Calculated properties

Task: estimate the ωB97M-V/SMD//B3LYP-D4 result for the aqueous cleavage of the Hf-O bond of Hf(OH)3-OHf(OH)3 (a cluster model of HfO2) by water (1 further explicit water, in pure water, hydrolysis) (remark: this method missed its lab check; the metal has fewer neighbors than in many solids, so may react far more easily than its film; the metal may hold too few waters; ωB97M-V's barriers on metals are below measured ones; forms with a further bridge, which can be much lower, were left out).
Answer: overall free-energy barrier ΔG‡ (25 °C, largest climb from the reactants or any earlier minimum) 46.1 kJ/mol and base-10 logarithm of the per-bond Eyring rate (s⁻¹) in neat water at 25 °C 4.7

Q: What does harmonic transition-state theory on optB88-vdW//rev-vdW-DF2 give for the reaction NH* + O* → OH* + N* on Ir(100) (remark: the same calculation in rev-vdW-DF2 missed its lab check on barriers)?
A: The log₁₀(k1/s⁻¹), forward step, per site with θ = 1 for each adsorbed reactant, T = 200 °C is 8.6, the log₁₀(k1/s⁻¹), forward step, per site with θ = 1 for each adsorbed reactant, T = 300 °C is 9.3, the log₁₀(k1/s⁻¹), forward step, per site with θ = 1 for each adsorbed reactant, T = 400 °C is 9.8 and the log10 of the reverse rate constant in s⁻¹ at 300 °C, per site at unit coverages is 11.1.

Task: estimate the PBEsol ΔSCF on r2SCAN+rVV10 geometries result for an O atom (bonded to O and 2 Hf of the surface) of adsorbed atomic O on fluorinated monoclinic HfO2(001), with 7.6 bridging F per nm² (coverage 0.95 per nm²) (remark: not checked against measurements; one of several forms of this termination; the surface is metastable, as it has a lower form; less sure, as electrons probably drifted into a level that the hole pulls down).
Answer: O 1s chemical shift referenced to the oxygen atom bonded to 2 H in the free H2O molecule -1.58 eV

Q: What does DFT (r2SCAN) give for a Zn atom (bonded to 4 O; 3.11 Å from the defect) at interstitial H (charge -1; as H on metal; nearest metals Zn at 1.6 Å, In at 2.6 Å, Zn at 2.7 Å, Ga at 3.1 Å and Zn at 3.1 Å) in amorphous phase of In-Ga-Zn-O with 5:1:6 cation stoichiometry (remark: not checked against measurements; a learned potential made the glass; usually not the lowest form at this charge; includes a lasting rearrangement of the glass; without the cell's charged background, about 0.2 eV higher per unit of positive charge; with the core hole its sign may differ)?
A: The initial-state Zn 1s binding energy relative to the average for zinc in the defect-free film is 0.17 eV and the initial-state Zn 1s core-level binding energy shift relative to the same atom in the defect-free structure is 0.45 eV.

Task: estimate the HSE06-D3(BJ) on r2SCAN+rVV10 geometries result for bilayer ZnBr2 on PtSe2 (CdI2-type, parallel, AbC BcA) (stacking written from the bottom layer up, anion sites capitalized, lattice mismatch fully accommodated by strain) (remark: not checked against measurements; sensitive to the layer spacing, which this method didn't relax).
Answer: relative energy with respect to AbC AbC stacking 0.22 meV per unit cell

Task: estimate the HSE06 on r2SCAN geometries result for a hydroxyl's H at interstitial H (charge +1) in InGaZnO4 quenched into the amorphous state at 3 K ps⁻¹ (remark: such values missed their lab check, which had only other elements; a learned potential made the glass; some sites include a lasting rearrangement of the glass).
Answer: mean magnitude of the ²H quadrupolar coupling constant C_Q over 33 sites 0.233 MHz, minimum magnitude of the ²H quadrupolar coupling constant C_Q over 33 sites 0.127 MHz, maximum magnitude of the ²H quadrupolar coupling constant C_Q over 33 sites 0.301 MHz, spread (1 s.d.) in the absolute value of the nuclear quadrupole coupling constant C_Q of ²H among 33 sites 0.044 MHz, average of abs(C_Q) for hydrogen-2 over the 3 sites where the O it is bound to is bonded to 2 In 0.248 MHz and ²H quadrupole coupling e²qQ/h (C_Q), average magnitude over the 5 sites with the H-bearing O bonded to 2 In and 1 Zn 0.272 MHz

Task: estimate the r2SCAN with a full core hole result for an O atom (neighbours In at 2.19 Å (which has 6 O), In at 2.20 Å (5 O), In at 2.25 Å (6 O), In at 2.30 Å (6 O); 2.02 Å from the defect) at an O vacancy (charge +2; the missing O was bonded to 2 In and 2 Ga; nearest metals Ga at 2.3 Å, Ga at 2.3 Å, In at 2.4 Å, In at 2.4 Å and In at 3.6 Å) in amorphous indium-gallium oxide (2:1 In:Ga) (remark: such values missed their lab check; a learned potential made the glass).
Answer: ΔE_onset (O K-edge XAS, relative to the same atom without the defect) 0.13 eV and O K-edge XAS spectral centroid relative to that of the same atom in the absence of the defect -0.65 eV

Task: estimate the DFT (PBEsol) result for an isolated Ag adatom on 2 ML of pseudomorphic Ag on Pt(111) (remark: the added element's arrangement is assumed).
Answer: closest Ag separation at the energetically most favourable adsorption site 2.70 Å, had at the global-minimum site (zero at the clean surface's outermost atom) 2.13 Å, q_Bader at the most stable adsorption site 0.05 e, abs(ms) of the adatom from Hirshfeld partitioning, lowest-energy adsorption site 0.00 Bohr magnetons and energy cost of moving from the fcc to the hcp hollow 0.005 eV

Q: What does r2SCAN+rVV10 give for the band of the scissor of NH2 bonded to Si (mixed with the scissor of NH2 bonded to Hf; scissor of NH2 bonded to Hf and Si; 4 modes per cell) at the reacting site after the step N-HfCl(NH2)2* + NH3 → N-Hf(NH2)3* + HCl (earlier: HfCl4 binds at N-H and loses Cl as HCl, then NH3 replaces the grafted group's Cl with NH2, releasing HCl (twice)) on (0001) face of beta-Si3N4 carrying 6.0 NH2 sites and 6.0 NH sites per nm² (cell covering 1.5 square nanometres) (remark: such values missed their lab check in r2SCAN+rVV10; the product may have lower forms)?
A: The intensity-weighted ⟨ν̃_harm⟩ is 1575 cm⁻¹ and the ω_harm (D in place of H) is 1170 cm⁻¹.

Q: What does r2SCAN-D4/SMD//B3LYP-D4 give for the aqueous oxidation of the Si-As bond of SiH2(OH)-AsH2 (a cluster model of arsenic-doped silicon) by H2O2 with HF (3 additional explicit water molecules, 1 M preassociated etchant, stepwise oxidation) (remark: this method missed its lab check)?
A: The ΔG of the reactant complex vs. separated reactants (25 °C) is 14.1 kJ/mol, the free energy ΔG of the reaction intermediate referenced to infinitely separated reactants (adduct, 25 °C) is 49.2 kJ/mol, the ΔG_TS2 relative to the separated reactants, concerted As-O formation, Si-As and O-O scission and 2 H transfers, 25 °C is 45.8 kJ/mol and the ΔG of the product complex vs. separated reactants (25 °C) is -374.0 kJ/mol.

Task: estimate the HSE06 on r2SCAN geometries result for an O atom (bonded to 1 In and 2 Ga at 1.85 to 2.16 Å) (the higher in coupling of 2 such) in amorphous indium-gallium oxide (1:2 In:Ga) (defect-free, melt-quenched sample 6) (remark: such values missed their lab check; a learned potential made the glass).
Answer: electric quadrupole coupling constant C_Q of the O-17 nucleus 4.95 MHz

Q: What does HSE06-D3(BJ)//r2SCAN+rVV10 give for the reaction Al* + 3 F* + Htfac(g) → Al vacancy + AlF2(tfac)(g) + HF(g) (tfac = trifluoroacetylacetonate) at a top Al atom (originally bonded to 5 F) on α-AlF3(01-12) (CN = 5 site) (simulation cell with a 1.92 nm² cross-section parallel to the surface) (remark: r2SCAN+rVV10 missed its lab check on which materials etch)?
A: The overall reaction energy, normalised to the number of atoms removed is 4.20 eV.

Task: estimate the r2SCAN on HSE06 geometries result for a nearest-neighbor Ga_Sn–Sb_Sn pair in cassiterite (tin dioxide) (charge +1, spin 1/2, about Cs symmetry, nucleus: Sn with 6 O at 2.07 Å, 4.66 Å from the atom with the most spin) (remark: the isotropic part lacks core polarization).
Answer: a_iso(¹¹⁹Sn) 24.8 MHz and ¹¹⁹Sn dipolar hyperfine coupling T (A∥ = a_iso + 2T) 0.54 MHz

Q: What does r2SCAN on r2SCAN+rVV10 geometries give for a surface O atom (bonded to 2 H and 2 La; donating 2 H bonds to O; 0.3 Å above the adsorbate-free surface's top heavy atom) beside reacted acetic acid (split into C2H3O2 (on La) and H (on O)) on hydroxylated hexagonal La2O3(0001) (10.0 OH/nm²) (0.83 nm⁻² coverage) (remark: one of several forms of this termination; the surface is metastable, as it has a lower form; other products may be lower)?
A: The ground-state Bader charge of O is -1.38 e.

Task: estimate the binary-encounter-Bethe (BEB) theory on G0W0 levels//ωB97X-D3(BJ) result for gaseous AuMe(C2H4) (name: (ethylene)(methyl)gold) (remark: not checked against measurements).
Answer: peak value of the total electron ionisation cross-section Q_ion 16.2 Å² and peak position of the electron-impact ionization cross section 72 eV

Task: estimate the r2SCAN-D4//ωB97X-D3(BJ) (ωB97X-V for some structures) result for the reactant complex of the gas-phase ligand exchange Mo(N(CH3)2)4 + Al(CH3)3 → Mo(N(CH3)2)3(CH3) + Al(N(CH3)2)(CH3)2 (spin-zero state) (remark: not checked against measurements; spin-contaminated).
Answer: enthalpy relative to the separated reactants at 298 K -95.6 kJ/mol

Q: What does DFT (r2SCAN) give for an O atom (bonded to 1 In, 1 Ga and 1 Zn; 2.93 Å from the defect) at an O vacancy (charge 0; the missing O was bonded to 2 Ga and 1 Zn; nearest metals Ga at 1.5 Å, Ga at 1.6 Å, Zn at 2.4 Å, Ga at 3.3 Å and Zn at 3.5 Å) in amorphous phase of In-Ga-Zn-O with 1:3:6 cation stoichiometry (remark: such values missed their lab check; a learned potential made the glass)?
A: The electric quadrupole coupling constant C_Q of the O-17 nucleus is 4.76 MHz and the EFG asymmetry parameter η is 0.31.

Task: estimate the rev-vdW-DF2 result for AlCl3(ads) → AlCl2(ads) + Cl(ads) on Al-terminated D023-ZrAl3(110) (remark: this method missed its lab check).
Answer: reaction barrier measured from the adsorbed reactant 0.14 eV and TS energy vs. gas-phase reactant -2.07 eV

Q: What does DFT (r2SCAN) give for one impact of a neutral 25 eV Ne atom on monolayer hexagonal BN (h-BN), freestanding (incident along the normal, aimed at a point 0.1 Å from the highest B atom, on a line that passes 0.10 Å from B at the top and 1.38 Å from N at the top, slab at 0 K, at the moment of the greatest force on the projectile) (remark: not checked against measurements; one trajectory, not a mean)?
A: The potential energy relative to the slab at rest and the projectile at infinity is 15.29 eV.

Task: estimate the DFT (r2SCAN) result for a nearest-neighbor Hf_Ga–N_O pair in beta-gallium oxide (charge state 0, O site with 4 Ga neighbours at 1.87–2.07 Å and Ga site with 6 O neighbours at 1.94–2.07 Å) (remark: such values missed their lab check, which had only other elements).
Answer: initial-state shift in Ga 2p core-electron binding energy (ΔCEBE) from its perfect-crystal value, for a single atom 2.3 Å from the defect center -0.16 eV, initial-state shift in Ga 2p core-electron binding energy (ΔCEBE) from its perfect-crystal value, for a single atom 2.4 Å from the defect center -0.18 eV and initial-state shift in Ga 2p core-electron binding energy (ΔCEBE) from its perfect-crystal value, for a single atom 2.6 Å from the defect center -0.39 eV

Task: estimate the r2SCAN+rVV10 + harmonic transition-state theory on rescaled rev-vdW-DF2 geometries and vibrations result for inward diffusion of C at the N-terminated ε-TaN(10-11) surface (from the most stable adsorbed state of C to its most stable absorbed state at depth ≤ 2.15 Å, at 1.2 atoms/nm²) (remark: not checked against measurements; rough, as the saddle is mainly a motion of other atoms).
Answer: log₁₀ k (T = 200 °C, k in s⁻¹) -8.7, log₁₀ k (T = 300 °C, k in s⁻¹) -4.9 and log₁₀ k (T = 400 °C, k in s⁻¹) -2.3

Task: estimate the ωB97M-V//r2SCAN+rVV10 result for the reaction Cd(OCH3)* + F* + CH3OH(g) → Cd(OCH3)2* + HF(g) at a top Cd atom (originally bonded to 7 F) on (111) surface of CdF2 (simulation cell with a 1.50 nm² cross-section parallel to the surface) (remark: not checked against measurements; a state may be metastable).
Answer: energy of reaction for ligand uptake 0.33 eV

Q: What does hybrid DFT (HSE06) give for C on Ga's site with added H near the interface of Si3N4 on the polar faces of GaN (depth 3.7 Å in the GaN, Ga-polar (0001) face against Si3N4, interface 1) (remark: one site in one model; the passivant doesn't stay bonded at the defect; not checked against measurements)?
A: The H binding energy at fixed charge state q = +2 (free-atom reference, positive = bound) is 4.34 eV, the H binding energy at fixed charge state q = +1 (free-atom reference, positive = bound) is 2.94 eV, the hydrogen binding energy referenced to the free atom (Fermi energy at the GaN valence-band maximum, positive if favourable) is 4.34 eV and the binding energy relative to an isolated H atom with the Fermi level at midgap of GaN (positive = bound) is 3.54 eV.

Task: estimate the DD-PBE0 on HSE06 geometries result for Au on Ga's site in zinc-blende GaAs [F-43m] (charge 0, spin 1, about C3v symmetry, nucleus: As with 4 Ga at 2.45 Å, 6.26 Å from the atom with the most spin, mean of 3 alike) (remark: the ground state is unsure; sensitive to the k-mesh; the isotropic part lacks core polarization).
Answer: isotropic part of the ⁷⁵As hyperfine interaction 4.79 MHz and ⁷⁵As anisotropic hyperfine constant b (A∥ = a + 2b) 4.28 MHz